{"formula": "InSnSb", "sg": "P63mc", "xc": "hybrid DFT (HSE06)", "GH [GPa]": 21.75, "aggregate Young's modulus Y (VRH) [GPa]": 54.60, "elastic stiffness coefficient c11 [GPa]": 62.80, "elastic stiffness coefficient c12 [GPa]": 30.10, "elastic stiffness coefficient c13 [GPa]": 23.19, "elastic stiffness coefficient c33 [GPa]": 57.45}
{"formula": "tetragonal Sc2MoO6", "sg": "I-42m", "xc": "DFT (PBEsol)", "lowest q = 0 optical phonon frequency ν_opt (minus sign if imaginary) [cm⁻¹]": 100.1, "mean high-frequency relative permittivity": 4.855, "mean long-wavelength refractive index": 2.204, "ne − no": -0.059}
{"formula": "tetragonal Hf4RhAu", "sg": "P4/mmm", "xc": "TM", "average volume per atom [A^3/atom]": 19.1}
{"formula": "hexagonal VTaCO", "sg": "P-6m2", "xc": "LAK", "average DOS within approximately ±0.2 eV of the Fermi level [states/eV per atom]": 0.651, "⟨vF⟩ [10⁵ m/s]": 3.042}
{"formula": "Ruddlesden-Popper Ba2ZrO4", "sg": "I4/mmm", "case": "uniaxially strained by -1% along [100]", "xc": "DFT (r2SCAN)", "remark": "without LO-TO splitting", "highest optical phonon frequency at Γ [cm⁻¹]": 543}
{"formula": "Mg3ZnSe3Te", "sg": "Pm", "xc": "WC", "me* [m_0]": 0.16}
{"formula": "orthorhombic BaLaAuTe3", "sg": "Cmcm", "xc": "DFT (PBEsol)", "compression modulus [GPa]": 38}
{"formula": "orthorhombic LaAu2ZnSn", "sg": "F222", "xc": "DFT (r2SCAN)", "average DOS within approximately ±0.4 eV of the Fermi level [states/eV per atom]": 0.481, "ω_max(Γ) of the simulation cell [cm⁻¹]": 178.3}
{"formula": "trigonal ordered In0.25Al0.75N", "sg": "P3m1", "case": "uniaxially strained by +2% along [0001]", "xc": "DFT (PBEsol)", "lowest q = 0 optical phonon frequency ν_opt (minus sign if imaginary) [cm⁻¹]": 94.12, "lattice thermal conductivity (κxx + κyy + κzz)/3 at 300 K [W/(m·K)]": 88.00, "basal-plane (⊥ c) lattice thermal conductivity at T = 300 K [W/(m·K)]": 111.7, "lattice thermal conductivity parallel to c (300 K) [W/(m·K)]": 40.50, "lattice thermal conductivity (κxx + κyy + κzz)/3 at 300 K with one isotope per element [W/(m·K)]": 88.46}
{"formula": "SrTa2S4O2", "sg": "C2", "xc": "DFT (PBEsol)", "average volume per atom [A^3/atom]": 20.0}
{"formula": "hexagonal CaCo3SnGe", "sg": "P-6m2", "xc": "DFT (PBEsol)", "elastic stiffness coefficient c33 [GPa]": 278.0, "elastic stiffness coefficient c44 [GPa]": 85.85, "polycrystalline Poisson's ratio ν (Hill average)": 0.264, "longitudinal sound speed in the polycrystalline material [km s⁻¹]": 5.518, "vt (polycrystal) [km s⁻¹]": 3.124, "elastic-constant Debye temperature TD [K]": 413.0}
{"formula": "orthorhombic SiSe2 (silicon diselenide)", "sg": "Ibam", "xc": "HISS", "average volume per atom [A^3/atom]": 29.2}
{"formula": "BaGe2", "sg": "P-3m1", "xc": "hybrid DFT (HSE06)", "remark": "without LO-TO splitting", "highest optical phonon frequency at Γ [cm⁻¹]": 220}
{"formula": "monoclinic CuAl3", "sg": "C2/m", "xc": "hybrid DFT (HSE06)", "average volume per atom [A^3/atom]": 15.1}
{"formula": "B1 aluminum nitride", "case": "biaxially strained by -1.5% in the (111) plane, cell otherwise fixed", "xc": "hybrid DFT (HSE06)", "computed band gap [eV]": 6.29, "experiment": "unstrained AlN (phase not stated): band gap 6.28 eV (5 K, direct, optical absorption)"}
{"formula": "trigonal Mo3STe5", "sg": "P3m1", "xc": "r²SCAN+rVV10", "lowest q = 0 optical phonon frequency ν_opt (minus sign if imaginary) [cm⁻¹]": 11.43}
{"formula": "YCuIn5", "sg": "P4/mmm", "xc": "HSEsol", "average DOS within approximately ±0.2 eV of the Fermi level [states/eV per atom]": 0.307}
{"formula": "hexagonal V5MoN6", "sg": "P-62m", "xc": "DFT (PBEsol)", "remark": "without LO-TO splitting", "highest optical phonon frequency at Γ [cm⁻¹]": 695}
{"formula": "hexagonal Sc3ZnIn3Si2", "sg": "P-62m", "xc": "hybrid DFT (HSE06)", "average volume per atom [A^3/atom]": 19.7}
{"formula": "hexagonal PdInO2", "sg": "P6_3/mmc", "xc": "AM05", "average DOS within approximately ±0.2 eV of the Fermi level [states/eV per atom]": 0.196}
{"formula": "hexagonal ordered Ba0.5Sr0.5ZrO3", "sg": "P-6m2", "xc": "DFT (r2SCAN)", "formation energy per atom [eV per atom]": -3.50}
{"formula": "tetragonal MgZnGeS4", "sg": "I-4", "case": "uniaxially strained by -1.2% along [110]", "xc": "DFT (r2SCAN)", "remark": "without LO-TO splitting", "highest optical phonon frequency at Γ [cm⁻¹]": 390}
{"formula": "rhombohedral LiNi2IO6", "sg": "R3", "xc": "DFT-LDA", "computed Eg^dir [eV]": 0.727}
{"formula": "tetragonal YTi2Mn3", "sg": "P4/mmm", "xc": "r²SCAN+SOC", "remark": "doubtful", "computed band gap [eV]": 0.00}